DFT results

Ag1 K1 S1 Se1 Te1 Zr1 (P21/m, no. 11) was studied in r2SCAN+rVV10, where its nearest neighbours (Zr–S) equals 2.61 Å, its nearest neighbours (Zr–Se) equals 2.66 Å, its nearest neighbours (Ag–Se) equals 2.69 Å, its nearest neighbours (Ag–Te) equals 2.71 Å and its nearest neighbours (K–S) equals 3.31 Å.
CaEuAuBi (F-43m) was studied in r2SCAN+rVV10, where its nearest neighbours (Ca–Bi) equals 3.30 Å and its nearest neighbours (Eu–Au) equals 3.30 Å.
Within DFT (r2SCAN), As2 Nb1 Ru1 Sr1 (I-4m2, no. 119) is found to have a nearest neighbours (Nb–As) of 2.56 Å, a nearest neighbours (Ru–As) of 2.56 Å and a nearest neighbours (Sr–As) of 3.31 Å.
K1 O4 Os1 Sr1 (I4mm, no. 107) was studied in DFT (r2SCAN), where its nearest neighbours (Os–O) equals 1.93 Å, its nearest neighbours (Sr–O) equals 2.51 Å and its nearest neighbours (K–O) equals 2.56 Å.